Simulation summary

At the r2SCAN+D3(BJ) level, CH$_{3}$F$_{2}$NOS (space group P$\bar{1}$) (remark: without LO-TO splitting) shows a maximum zone-center phonon frequency (no LO-TO splitting) of 3153 1/cm.